Calculated properties

* UPt2Sn [P63/mmc], +2.4% biaxial strain in the (0001) plane, other dimensions held: GGA-PBEsol net magnetic moment 0.39 μB per atom
* trigonal CuRhF6 [P-3, no. 147]: HSE06 (remark: doubtful) net magnetic moment 0.08 μB per atom
* triclinic Cu3As2O8 [P-1, no. 2]: BEEF-vdW (remark: not the ground state) net magnetic moment 0.23 μB per atom
* tetragonal Fe2Ni9Si [P4/mmm, no. 123]: WC net magnetic moment 0.83 μB per atom
* tetragonal MnCu4Cd5 [P4/mmm, no. 123]: LDA net magnetic moment 0.32 μB per atom
* rhombohedral ordered Mg0.5Zn0.5Ti2Ag [R-3m, no. 166]: GGA-PBEsol net magnetic moment 0.25 μB per atom
* hexagonal NdAuAl [P-62m, no. 189], in the unit cell of NdCuAl: GGA-PBEsol net magnetic moment 1.12 μB per atom
* rhombohedral Mn6Te5S [R3, no. 146], [11-20] axis strained uniaxially by -0.8%: HISS net magnetic moment 0.00 μB per atom